First-principles data

We ran rev-vdW-DF2//r2SCAN+rVV10 on the reaction O-SiMe3* + Zr(NMe2)4 → O-Zr(NMe2)3* + SiMe3(NMe2) (inhibitor's displacement; following O-H* + SiMe3(NMe2) → O-SiMe3* + HNMe2; the grafted Si is bonded to one O of the surface) on alpha-cristobalite SiO₂ (101) surface, single silanol coverage 4.9 /nm² (periodic surface cell, 1.63 nm²) (remark: not checked against measurements; a barrierless path may exist; the saddle may be that of another motion) and found that its transition-state energy relative to the adsorbed state is 1.95 eV and its ΔETS with reactants at infinite separation as reference is 1.06 eV.